With HSE06 hybrid DFT, we obtain for the $\mathrm{B_{F}}$ defect in rhombohedral YOF (No. 166) (remark: the carriers may be the host's own; a charge may not be stable; the host's gap may be too narrow) a (2−/3−) level relative to the valence band maximum of 5.89 eV and a (2−/3−) level's depth below the conduction band minimum of 0.74 eV.
With RPBE//rev-vdW-DF2, we obtain for D022 Al3Ti (I4/mmm) a Δ$_f$H at T = 298 K within the harmonic approximation of -0.387 eV/atom.
With LAK on r²SCAN geometries, we obtain for an In atom (neighbours O at 2.07, 2.15, 2.17, 2.20, 2.28 and 2.30 Å; nearest metal Zn at 2.90 Å; 3.91 Å from the defect) at interstitial H (charge 0; as H on metal; nearest metals Zn at 1.6 Å, Zn at 1.8 Å, Zn at 2.4 Å, Zn at 3.2 Å and Zn at 3.3 Å) in amorphous InGaZnO_x (In/Ga/Zn molar ratio 5/1/6) (remark: a learned potential made the glass; the structure isn't a minimum in HSE06; this form is never the stable one in HSE06) a spin-up minus spin-down s-electron count in the atomic PAW sphere of -0.002 electrons, an on-site p spin magnetisation within the PAW radius of -0.001 electrons and a d spin density integrated over the atom's PAW sphere of 0.001 electrons.
With optB86b-vdW on r²SCAN geometries, we obtain for migration of the nickel interstitial in HfN (No. 225) (remark: not checked against measurements) a migration energy for three-dimensional diffusion of 0.64 eV, an E$_{sol}$ of Ni at the highest saddle point (μ_Ni = E$_{bulk}$) of 6.88 eV, a relative energy of the true interstitial configuration, referenced to the most stable configuration with the atom on a host site of 0.22 eV and an activation energy for migration as a true interstitial, with no stop on a host atom's site of 0.42 eV.